Compound	Symmetry	System	Method	Remark	Result	observed
WV2Re2Al	Pm	2 + 2 superlattice	HISS+SOC	-	volume 14.6 Å³ per atom	-
trigonal HfRh₂AsP	P-3m1, no. 164	2/2 SL	DFT-r2SCAN	-	volume 16.3 Å³ per atom	-
tetragonal Zr₂WAu	P4/mmm, no. 123	-	DFT-PBEsol	-	density of states within about 0.4 eV of the Fermi level 0.793 states/eV per atom	-
orthorhombic SrRhNiBiSb	Pma2, no. 28	2/2 SL	DFT-r2SCAN	-	volume 22.3 Å³ per atom	-
Pt2Mo-type MoNi₂	-	-	DFT-HSE06	-	calculated band gap 0.00 eV	-
tetragonal aluminium monoselenide	I4/mmm, no. 139	-	RPA@r2SCAN	-	formation energy -0.75 eV per atom	-
trigonal bismuth trioxide	P-3m1, no. 164	-	SevenNet-0 (machine-learned potential)	-	formation energy -1.20 eV per atom	Bi2O3 (P21/c): formation enthalpy -1.18 eV/atom (298 K)
tetragonal dinickel boride	I4/mcm, no. 140	-	r2SCAN+rVV10	-	density of states within about 0.4 eV of the Fermi level 0.613 states/eV per atom	-
trigonal Ru₃Co₂Cu	P3m1, no. 156	-	DFT-r2SCAN	-	magnetic moment 0.61 μB per atom	-
orthorhombic Sc₂AgMg	Cmcm, no. 63	-	DFT (LDA)	doubtful: it includes the strain energy of another functional's geometry	formation energy -0.15 eV per atom	-
orthorhombic CoCuPtAl₂	Pmn2₁, no. 31	2/2 SL	DFT-PBEsol	-	formation energy -0.34 eV per atom	-
cubic CoNi₃Se₄	P-43m, no. 215	-	rVV10	-	magnetic moment 0.18 μB per atom	-
NbZnCd2	P4/mmm	-	DFT-PBEsol	-	density 9.063 g/cm³; mean distance to the nearest neighbour 2.882 Å; lattice constant a 4.076 Å; lattice constant c 4.226 Å; mean distance from Nb to its 12 nearest neighbours 2.918 Å	-
antiperovskite Ba₃SnO	-	-	BEEF-vdW	-	calculated band gap 0.00 eV	-
monoclinic GeSeS	Pc, no. 7	1/1 SL	r2SCAN+D3(BJ)	-	electron effective mass 0.63 electron masses	-
monoclinic BaCaZn₂Bi₂H₂	Pm, no. 6	1/1 SL	DFT-r2SCAN	-	formation energy -0.61 eV per atom	-